Simulation summary

compound & space group & system & functional & remark & result \\
\hline
MgLaAuGa & F-43m & - & HSE & - & Fermi velocity averaged over the Fermi surface 7.678 10⁵ m/s; Voigt–Reuss–Hill shear modulus 18.81 GPa; aggregate Young's modulus Y (VRH) 51.53 GPa; stiffness matrix element C11 90.83 GPa; stiffness matrix element C12 53.58 GPa; stiffness matrix element C44 18.93 GPa \\
Ti3Al & Pm-3m & at the lattice parameters of Ti3In & r²SCAN-L & doubtful & Fermi velocity averaged over the Fermi surface 1.508 10⁵ m/s \\
Nb2PtNi & P4/mmm & - & GGA-PBEsol & doubtful & Fermi velocity averaged over the Fermi surface 4.674 10⁵ m/s \\
Cu2AgZn & P4/mmm & - & vdW-DF3-opt2 & doubtful & Fermi velocity averaged over the Fermi surface 10.47 10⁵ m/s \\
Sc2RuIn & P4/mmm & - & WC & doubtful & Fermi velocity averaged over the Fermi surface 5.397 10⁵ m/s \\
Pt3Pd & Pm-3m & - & r²SCAN & doubtful & Fermi velocity averaged over the Fermi surface 2.898 10⁵ m/s \\
WMoPt2 & Pmmm & on the lattice of WMoRh2 & rev-vdW-DF2 & doubtful & Fermi velocity averaged over the Fermi surface 3.415 10⁵ m/s \\
WMoNi2 & Pm & - & HSE & doubtful & Fermi velocity averaged over the Fermi surface 4.035 10⁵ m/s \\
PdAuSn & I4mm & - & optB88-vdW & doubtful & Fermi velocity averaged over the Fermi surface 8.939 10⁵ m/s \\
AgSn & Cmcm & - & BLYP & doubtful & Fermi velocity averaged over the Fermi surface 9.917 10⁵ m/s \\
ZrPd2Mg & Fm-3m & - & revTPSS & doubtful & Fermi velocity averaged over the Fermi surface 5.412 10⁵ m/s \\
LaBr2 & R3m & -1.2% equibiaxial strain in (0001) & optB88-vdW & - & Fermi velocity averaged over the Fermi surface 1.047 10⁵ m/s; strain energy 1.643 meV/atom; average of the two in-plane principal stresses (tension taken as positive) -0.621 GPa \\
LaAlSn & P-6m2 & - & vdW-DF3-opt1 & doubtful & Fermi velocity averaged over the Fermi surface 3.563 10⁵ m/s \\
MoNi2Ga & P4/mmm & at the lattice parameters of MoNi2Al & BEEF-vdW & doubtful & Fermi velocity averaged over the Fermi surface 3.336 10⁵ m/s \\
LaY2Sn & P4/mmm & - & WC & doubtful & Fermi velocity averaged over the Fermi surface 2.726 10⁵ m/s \\
Ca2InSn & P4/mmm & - & OFR2 & doubtful & Fermi velocity averaged over the Fermi surface 7.002 10⁵ m/s \\